Computed values

Calculations on Ta substituting for Nb in TiNbN2 (I41/amd) (10% Ta) with DFT-r2SCAN (remark: doubtful: the cells may differ in a second way, such as a distortion that only some of them made, so their differences needn't come from the stated change) yield a lattice constant a of 4.344 angstrom, a c-axis length of 8.623 angstrom and an average distance from the dopant site to its 6 nearest neighbors of 2.132 angstrom.
With DFT (LDA), we obtain for a Sb substitutional in trigonal S (P3$_{1}$21) (1 in 27) a net μ$_{spin}$ per cell of 1 μB and a maximum local spin moment of 0.288 μB.